First-principles data

PBE0-D3(BJ) predicts that the gas-phase reaction TiF4(SMe2) → TiF4 + Me2S has a reactant Ti-S distance to the leaving group of 2.720 angstrom, a total Wiberg-Mayer bond order to the dissociating ligand of 0.29, a relaxed stretching force constant of the bond being broken of 44 N/m, a q_Bader(leaving ligand) in the reactant of 0.12 e and a De to unrelaxed fragments of 86 kJ mol⁻¹.